Calculated properties

crystal; symmetry; functional; mean distance from the Mo site to its 15 nearest neighbours [Å]
TiMoCo2Si2; P21/m; GGA-PBE; 2.816